Calculated properties

According to r²SCAN, the (10-10) facet of Pb2MgSe3 (space group P-3m1) (3.6-Å-thick slab) has an ionization potential of 4.86 eV. According to r²SCAN, a (110) film of Pb3SnSe4 (about 12 Å thick ({100} on the underlying cubic axes), with Ge for the outermost Sn) has an ionization potential of 4.47 eV. At the r²SCAN level, the (11-20) facet of InZnAsSe (space group R3m) (8.3-Å-thick slab) shows an ionization potential of 5.54 eV. According to HSE12s, the (110) facet of FeAs4 (space group C2/m) (10.5-Å-thick slab) has an ionization potential of 5.06 eV. According to PBEsol, a slab model of the (010) surface of Zn3CdMgTe5 (slab thickness of about 9 Å, surface indexed in the ordered cell) has an ionization potential of 5.34 eV. At the r²SCAN level, the (001) facet of beta-SrHN (11.1-Å-thick slab) shows an ionization potential of 2.55 eV. At the r2SCAN+D3(BJ) level, a 2D sheet of GaTeSiAs (space group P3m1) (1-layer) (remark: doubtful) shows an ionization potential of 5.66 eV. At the HSE12s level, a sheet of Al2B4N5P (space group R3) (1 layer) (remark: doubtful) shows an ionization potential of 6.18 eV. At the HSE06 level, the (100) surface of MgSnFeF6 (space group C2) (5.3 Å film) shows an ionization potential of 6.03 eV. At the PBEsol level, the (110) surface of RaF2 (space group Fm-3m) (9.0 Å film) shows an ionization potential of 6.31 eV. At the r2SCAN+D3(BJ)-ATM level, the (010) facet of PdSr2O4 (space group Pbam) (14.6-Å-thick slab) shows an ionization potential of 3.94 eV. At the PBEsol level, the (100) facet of Al5InAs6 (space group C2) (12.2-Å-thick slab) shows an ionization potential of 5.32 eV. At the r2SCAN+rVV10 level, a sheet of Bi2Sb4STe8 (space group Cm) (2 layers) shows an ionization potential of 5.07 eV. According to r²SCAN, S substituting for O (site 2 of 2) in a sheet of ScOI (1 in 8) (remark: doubtful) has an ionization potential of 6.17 eV. At the r²SCAN level, the (100) facet of TaMg2N3 (space group Cmc21) (10.1-Å-thick slab) shows an ionization potential of 4.89 eV. At the HSEsol level, a neutral Zr vacancy (site 2 of 2) in a sheet of HfZr2S3Se3 (27-atom cell) (remark: doubtful) shows an ionization potential of 6.87 eV. According to HSE06, the (100) facet of VTiO4 (space group Pmma) (3.8-Å-thick slab) has an ionization potential of 6.17 eV. According to PBEsol, the (110) facet of SiN2 (space group Pa-3) (7.9-Å-thick slab) has an ionization potential of 5.40 eV. According to HSE06, the (11-20) facet of NiBaF6 (space group R-3m) (7.3-Å-thick slab) has an ionization potential of 10.57 eV. According to PBEsol, the (11-20) facet of Bi2ZnO6 (space group P-31m) (10.9-Å-thick slab) has an ionization potential of 7.70 eV. At the BLYP level, the (11-20) facet of HgZrS2 (space group R-3m) (3.6-Å-thick slab) shows an ionization potential of 4.84 eV. According to TASK, neutral S on the Se site (site 5 of 5) in a sheet of Sn4TiS5Se5 (30-atom simulation cell) (remark: doubtful) has an ionization potential of 6.50 eV. According to HSE06+D3, a 2D sheet of Pb2KC2O6F (space group P63/mmc) (1-layer) has an ionization potential of 6.08 eV. At the r2SCAN+rVV10 level, the (010) facet of Sn2CdPbTe4 (space group C2/m) (11.1-Å-thick slab) shows an ionization potential of 4.47 eV. According to HSEsol, a 2D sheet of GaAuBrI3 (space group P1) (1-layer) (remark: doubtful) has an ionization potential of 6.95 eV. According to vdW-DF3-opt2, the (001) facet of Ag4SiO4 (space group P42/n) (9.3-Å-thick slab) has an ionization potential of 6.42 eV. According to rev-vdW-DF2, a 2D sheet of Ga2SeS (space group R3m) (N = 4 layers) (remark: doubtful) has an ionization potential of 5.09 eV. At the LDA level, the (11-20) facet of Ga4BP4Sb (space group R3m) (3.8-Å-thick slab) shows an ionization potential of 5.48 eV. At the PBEsol+D3 level, the (11-20) facet of Al2GaAs3 (space group P3m1) (4.0-Å-thick slab) shows an ionization potential of 5.45 eV. At the HLE17 level, the (11-20) facet of Ga4NP2As (space group P3m1) (7.4-Å-thick slab) shows an ionization potential of 6.42 eV. According to PBEsol, the (110) facet of Bi2OSF2 (space group Pmc21) (10.3-Å-thick slab) has an ionization potential of 6.57 eV. According to PBEsol, the (110) surface of HfSiO4 (space group I41/amd) (4.6 Å film) has an ionization potential of 7.86 eV.